1. gaseous SiF3(NiPr2), name: (diisopropylamino)trifluorosilane: r2SCAN-D4//ωB97X-D3(BJ) (remark: not checked against measurements) vertical ionisation energy (VIE) 8.65 eV, ionization energy (adiabatic) 8.17 eV
2. elementary step cyclo[C(CHC)CCHCHCH]* → cyclo[C(CHC)CCCHCH]* + H* on the Ru(0001) surface: RPBE//rev-vdW-DF2 (remark: not checked against measurements) ΔE_rxn (species adsorbed separately) 0.06 eV
3. amorphous 1:1:4 indium-gallium-zinc oxide, Zn atom (bonded to 4 O at 1.91 to 2.07 Å), quenched structure 3, no defects: HSE06 on r2SCAN geometries (remark: such values missed their lab check; a learned potential made the glass) ⁶⁷Zn quadrupolar coupling constant C_Q -19.8 MHz
4. free-standing ZrO₂ slab (parent phase: polar orthorhombic Pca21, orientation: (001), cation layers: 3), polar axis along c, 1×2 supercell, 1 O²⁻ transferred from the negative to the positive surface per 53 Å²: r2SCAN+rVV10 (remark: not checked against measurements; it may have no barrier to the lower form; only metastable) mean cation–O bond length for 2-coordinate O on the positively polarized surface 1.98 angstrom, ⟨q_Bader⟩ of O_2c at the positive polar surface -1.24 e, mean cation–O bond length for 4-coordinate O on the positively polarized surface 2.23 angstrom, ⟨q_Bader⟩ of O_4c at the positive polar surface -1.36 e
5. monoclinic ZnGaInO₄ (space group P2/m, monoclinic), (Sn_Ga–Oᵢ) defect complex, Ga and Zn ordered in rows, charge -1, atom: O with 2 Zn at 1.87 to 1.88 Å, 1 Sn at 1.93 Å and 1 O at 2.44 Å, part of the defect: r2SCAN ΔSCF (remark: such values missed their lab check) O 1s binding energy minus its site-averaged value in the defect-free lattice -2.14 eV, initial-state component of the O 1s XPS chemical shift, referenced to the mean of all oxygen sites in the defect-free crystal -2.30 eV, core-hole screening component of the O 1s XPS chemical shift with respect to the mean over oxygen sites in the defect-free crystal 0.16 eV
6. AlH₃(N(CH₃)₃) on NiAl(110) terminated by both Al and Ni: rev-vdW-DF2 ΔZPE_ads 0.03 eV, net atoms-in-molecules (AIM) charge of the adsorbate 0.38 e, work function change upon adsorption at one adsorbate per 0.94 nm² -1.72 eV, top harmonic vibrational frequency of the adsorbed species 3044 1/cm
7. amorphous Al₂O₃ with 7.2 OH/nm², reaction O-H* + MoO2Br2 → O-MoO2Br* + HBr at a full inhibitor layer of bis(dimethylamino)dimethylsilane (bound by SiMe2(NMe2)2 + H* → SiC4H12N* + C2H7N; 1.8 per nm²), lateral cell area: 1.11 nm²: rev-vdW-DF2//r2SCAN+rVV10 (remark: not checked against measurements; one patch of a glass that a learned potential made; the slab has a lower form) overall reaction energy, separated reactants to separated products -0.05 eV
8. N-adsorbed Cu(111) (θ = 13.7 N/nm², initially adsorbate-free surface), lateral cell area of 0.66 nm²: r2SCAN+rVV10 (remark: a rebuilt layer, which a real surface needn't reach; this method missed its lab check on level shifts) work function 5.05 eV, Δφ vs. the unmodified surface 0.10 eV
9. orthorhombic Bi₄Ba₃Li₄ (space group Immm, orthorhombic), r2SCAN-relaxed structure, a < b < c: HSE06 + Boltzmann transport with a constant relaxation time (remark: the same calculation in r2SCAN missed its lab check on Hall coefficients for a constant mean free path; without dispersion, so weakly bound layers or chains may lie too far apart; its Fermi surface is small, so slight doping could change this greatly; so anisotropic that a polycrystal's value can lie far from the mean; numerically unsure, as it hardly conducts in one direction) ordinary Hall effect (OHE) coefficient in a weak a-axis magnetic field at 295 K (negative for electrons) 86.1 ×10⁻¹⁰ m³/C, weak-field ordinary Hall coefficient at 295 K with the magnetic field along the b axis 225 ×10⁻¹⁰ m³/C, ordinary weak-field Hall coefficient at 295 K with the field along the c axis (negative for electron-like carriers) 45.6 ×10⁻¹⁰ m³/C, orientationally averaged weak-field ordinary Hall coefficient at 295 K 119 ×10⁻¹⁰ m³/C
10. dissociation of adsorbed SiO into adsorbed O and Si on the Si-terminated PtSi(011) surface (lattice parameters b < a < c): rev-vdW-DF2 length of the breaking O-Si bond in the transition state 2.98 angstrom, modulus of the imaginary harmonic frequency of the transition structure on a rigid slab 89 1/cm, transition-state net Bader charge of the adsorbate -0.73 e, ZPE correction to the forward barrier -0.03 eV
11. gaseous TeH(NHMe)⁺, doublet, cation of: hydrido(methylamido)tellurium: ωB97X-D3(BJ) Te–H distance (center to ligand) 1.653 angstrom, Te–N distance 1.936 angstrom, angle subtended at Te by H and N 93 °
12. an intermediate of the gas-phase ligand exchange Rh(cod)Cp + AlH3 → RhH(cod) + AlH2Cp, singlet, with both the old and the new bonds; cod: 1,5-cyclooctadiene: PBE0-D3(BJ)//ωB97X-D3(BJ) (remark: not checked against measurements) enthalpy relative to the separated reactants at 298 K -66.3 kJ/mol
13. gas-phase reaction Ta(N(CH3)2)5 → TaH(N(CH3)2)4 + CH3NCH2: ωB97M(2)//PBE0-D3(BJ) (remark: not checked against measurements) enthalpy change for the reaction at 298 K 161.5 kJ/mol
14. the gas-phase dissociative ionization e⁻ + InH(NEt2) → InH + NEt2⁺ (rearranged) + 2 e⁻: PBE0-D3(BJ)//ωB97X-D3(BJ) (remark: not checked against measurements) 0 K thermochemical threshold energy 6.20 eV
15. single gas-phase pair of neutral Fe and I atoms, head-on approach along the lowest potential curve found, at the stated c.m. energy: scalar-relativistic r2SCAN (remark: not checked against measurements) minimum internuclear distance at a collision energy of 1 eV 1.844 angstrom, minimum internuclear distance at a collision energy of 3 eV 1.762 angstrom, minimum internuclear distance at a collision energy of 10 eV 1.595 angstrom, minimum internuclear distance at a collision energy of 30 eV 1.380 angstrom, minimum internuclear distance at a collision energy of 100 eV 1.106 angstrom, minimum internuclear distance at a collision energy of 300 eV 0.866 angstrom
16. amorphous SiO₂ with 4.1 OH/nm², reaction O-[C6H12BO2]* + MoO2Cl2 → O-MoOCl2(O[C6H12BO2])* at a full inhibitor layer of pinacolborane (bound by HBpin + H* → BC6H12O2* + H2; 2.8 per nm²), lateral cell area: 1.45 nm²: rev-vdW-DF2//r2SCAN+rVV10 (remark: not checked against measurements; one patch of a glass that a learned potential made; the reference layer relaxed to a lower form; the slab has a lower form) reaction energy to the adsorbed products, relative to the separated reactants -0.02 eV
17. solid Ga(PMe3)Cl3, molecular crystal, space group P21/m, 2 formula units per primitive cell, hypothetical packing copied from the Al analogue: r2SCAN+rVV10//rev-vdW-DF2 (remark: the same calculation in rev-vdW-DF2 missed its lab check on differences between like compounds) static sublimation energy without vibrational contributions 123.1 kJ/mol, Δ_subH at 298 K 118.4 kJ/mol
18. gaseous SnH2Me2, name: dihydridodimethyltin: PBE0-D3(BJ)//ωB97X-D3(BJ) (remark: not checked against measurements; the ion is at best metastable) electron affinity (adiabatic) -0.64 eV, VDE (anion) 0.66 eV
19. wurtzite AlN (space group P6₃mc, hexagonal), C_N, net charge 0, electron spin 1/2, roughly Cs local symmetry: r2SCAN on HSE06 geometries integrated spin density summed over all Al sites 0.13 electrons, integrated spin density summed over all C sites 0.60 electrons, integrated spin density summed over all N sites 0.27 electrons
20. gaseous CF2Br2, name: dibromodifluoromethane: binary-encounter-Bethe (BEB) theory on Hartree-Fock orbitals with an ωB97M-V threshold (remark: not checked against measurements) total electron-impact ionization cross section at 12 eV 0.140 Å², total electron-impact ionization cross section at 15 eV 1.32 Å², total electron-impact ionization cross section at 20 eV 3.45 Å², total electron-impact ionization cross section at 30 eV 6.62 Å², total electron-impact ionization cross section at 50 eV 9.49 Å², total electron-impact ionization cross section at 70 eV 10.2 Å²
21. O vacancy with added H near the interface of amorphous Al2O3 on β-Ga2O3(-201), 1.1 Å into the β-Ga2O3 from interface 1: TASK (remark: one site in one model; the passivant doesn't stay bonded at the defect; its depth differs with its charge; the same calculation in HSE06 missed its lab check) (+3/+1) CTL referenced to the VBM of β-Ga₂O₃ 1.35 eV
22. an O vacancy near the interface of amorphous SiO2 on amorphous InGaZnO4 (model 2), 5.5 Å into the amorphous InGaZnO4 from interface 2, at a site bonded to 3 Ga + 1 In: DFT (r2SCAN) (remark: one site in one model; one charge is only metastable; not converged with the cell's size; a lower structure may be missing; the same calculation in HSE06 missed its lab check) E(+2/+1) − E_V, with E_V of amorphous InGaZnO₄ 2.93 eV
23. adsorbate-free W (110) facet, N atom (in C6H17N3Si; bonded to 2 C and Si, and to W of the surface; N-C 1.47 Å, N-Si 1.92 Å, N-surface W 2.20 Å) of reacted SiH(NMe2)3 (split into C6H18N3Si (on W) and H (on W)), adsorbate coverage of 0.88 per nm²: RPBE ΔSCF on r2SCAN+rVV10 geometries (remark: not checked against measurements; other products may be lower) N 1s binding energy shift with respect to N bound to 2 C and one Si in gaseous tris(dimethylamino)silane after addition of the adsorbate-free substrate's work function 0.04 eV
24. subsurface interstitial H under the Ni-terminated δ-Ni2Si(100) surface, axes b < a < c, 1.9 H atoms/nm², most stable site up to 2.15 Å deep: rev-vdW-DF2 (remark: this method missed its lab check on pure metals; the clean slab may be magnetic) absorption energy per H atom with respect to H₂ gas (negative when exothermic) 0.53 eV